Calculated properties

p(2×1)-O/Mo(110) (0.5 ML, threefold hollow), Cl atom (in ClMoO2; bonded to Mo) of the adsorbed product of the step MoO2Cl2 → MoO2Cl* + Cl*, coverage 0.89 per nm² by r²SCAN+rVV10 (remark: the product may have lower forms) -> r(Cl-Mo) 2.28 Å, Δz above the uppermost heavy atom of the adsorbate-free surface 3.0 Å